Calculated properties

gaseous HMe-amd, 10 Pa in 100 Pa of N2, HMe-amd: N,N'-dimethylacetamidine by unimolecular rate theory on ωB97M-V//PBE0-D3(BJ) (remark: this method missed its lab check on main-group rates; faster routes may be missing) → log10(k$_{max}$ / s⁻¹) for total one-step unimolecular decomposition at 100 °C, with k$_{max}$ an upper bound -26.3, log10(k$_{max}$ / s⁻¹) for total one-step unimolecular decomposition at 200 °C, with k$_{max}$ an upper bound -16.7, log10(k$_{max}$ / s⁻¹) for total one-step unimolecular decomposition at 300 °C, with k$_{max}$ an upper bound -10.4, log10(k$_{max}$ / s⁻¹) for total one-step unimolecular decomposition at 400 °C, with k$_{max}$ an upper bound -6.0, temperature for an upper-limit total one-step unimolecular decomposition rate of 0.01 s⁻¹ 530 °C